First-principles data

AgPb [Pm-3m], (110) surface, 7.8 Å film; r²SCAN; work function φ 4.15 eV
Cu$_{3}$In$_{2}$AlO$_{6}$, (100) thin film, around 14 Å in thickness, indices relative to the ordered structure's axes, outermost O exchanged for S; optB86b-vdW; work function φ 5.00 eV
NbMn (10$\bar{1}$0) [R$\bar{3}$m, no. 166], t$_{film}$ = 5.2 Å; DFT-LDA (remark: doubtful); work function φ 4.17 eV
InTe, I substituting for Te in a sheet, 5.56% I; GGA-PBE (remark: doubtful); work function φ 3.99 eV